Calculated properties

4H-SiC (space group P6₃mc, no. 186), gold at the silicon position, lowest-energy configuration for each charge state by HSE06 hybrid DFT (remark: not checked against measurements) -> relaxation volume (charge 0) 8.8 Å³, slope of the formation energy with tensile biaxial strain in the (001) plane (charge 0) -225 meV/%, slope of the formation energy with tensile strain under uniaxial stress along [100] (charge 0) -89 meV/%
amorphous HfO₂ with 6.7 F atoms/nm², C atom (bonded to 2 C and N) of intact adsorbed aniline, adsorbate coverage of 0.84 per nm² by HSE06 ΔSCF on r²SCAN+rVV10 geometries (remark: its lab check passed, but had no case like this; one small patch, and a learned potential made the glass; the surface is metastable, as it has a lower form) -> core-level C 1s binding energy (from the vacuum level of the adsorbate-free surface, calibrated to one measured line) 292.17 eV